Sb$_2$Ti(101) (space group #140), film thickness 6.5 Å by DFT (r2SCAN) -> surface energy 0.93 J/m²